Calculated properties

Crystal	Symmetry	Case	experiment	Functional	Remark	Result
P2/c ScNbO₄(010)/C2/c Ta₂O₅(111) heterostructure	-	-	-	r²SCAN+rVV10 with HSE06 band edges	-	hole barrier from ScNbO₄ into Ta₂O₅ -0.492 eV; electron barrier from Ta₂O₅ into ScNbO₄ -0.0424 eV
LiNb2O5	Cmcm	compare: mixture	-	LDA	-	volume in the local-density approximation 12.07 Å^3/atom; E_form calculated within the LDA -2.842 eV/atom
Im3̄m K(110)/P3̄m1 MgO₂H₂(0001) junction	-	-	-	r²SCAN+rVV10	this method failed a lab check: work of separation	work of separation W_sep 0.174 J/m²
P4₃2₁2 ZnP₂(001)/Fd3̄m Si(100) junction, lattice match 3	-	-	-	r²SCAN+rVV10	-	work of separation W_sep 1.13 J/m²; minimum atom–atom distance between film and substrate 2.28 Å; interface dipole (ID) -0.743 eV
Fm3̄m Au(111)/I4/mmm Ba₂HfS₄(001) junction	-	-	-	r²SCAN+rVV10	-	minimum atom–atom distance between film and substrate 2.58 Å; interface dipole (ID) 1.98 eV
Fm-3m BaTe(100) on Pnma SrY2O4(001)	-	-	-	r²SCAN+rVV10	-	work of separation W_sep 0.718 J/m²; minimum atom–atom distance between film and substrate 2.70 Å; interface dipole (ID) -0.00885 eV
ferroelectric lithium niobate	R3c	-	bulk modulus 112 GPa	r²SCAN	-	B0 117 GPa
Pnma SrCO₃(101)/R3̄c Ga₂O₃(011̄2) junction, lattice match 2	-	-	-	r²SCAN+rVV10	-	work of separation W_sep 1.12 J/m²; minimum atom–atom distance between film and substrate 2.00 Å; interface dipole (ID) -1.77 eV
Fm3̄m TiN(100)/Fd3̄m MgRh₂O₄(100) junction	-	-	-	r²SCAN+rVV10	this method failed a lab check: work of separation	work of separation W_sep 3.28 J/m²
P4̄m2 CdZnTe₂(100) [zincblende (110)]/F4̄3m AgI(110) junction	-	-	-	r²SCAN+rVV10	-	work of separation W_sep 0.575 J/m²; minimum atom–atom distance between film and substrate 2.73 Å; interface dipole (ID) -0.257 eV
Pmc2₁ AlGaN₂(100) [wurtzite (11-20)]/Fm3̄m LiBr(110) junction	-	-	-	r²SCAN+rVV10	-	work of separation W_sep 0.877 J/m²; minimum atom–atom distance between film and substrate 1.91 Å; interface dipole (ID) 0.513 eV
P3̄m1 SrZn₂P₂(0001)/P6₃22 BaAl₂O₄(101̄0) junction, lattice match 2	-	-	-	r²SCAN+rVV10	-	work of separation W_sep 1.22 J/m²; minimum atom–atom distance between film and substrate 1.98 Å; interface dipole (ID) -0.327 eV
I4̄2d MgSiAs₂(001)/Fd3̄m Ge(100) junction, lattice match 2	-	-	-	r²SCAN+rVV10	-	minimum atom–atom distance between film and substrate 2.46 Å
P4/nmm LiOH(001)/P4₂/mnm Bi₂MgO₆(100) heterostructure	-	-	-	r²SCAN+rVV10 with HSE06 band edges	-	hole barrier from LiOH into Bi₂MgO₆ 0.655 eV; electron barrier from Bi₂MgO₆ into LiOH 5.77 eV
P21 HfZrO4(001) [ferroelectric hafnia (100)] on I-43d Sc4C3(100)	-	-	-	r²SCAN+rVV10	-	minimum atom–atom distance between film and substrate 2.02 Å
single-layer ZrS₂ on a CoSi₂(111) electrode	-	-	-	r²SCAN+rVV10 with HSE06 band edges	this method failed a lab check: a barrier's change between two contacts, against spectra	electron Schottky barrier 0.420 eV; hole Schottky barrier 1.57 eV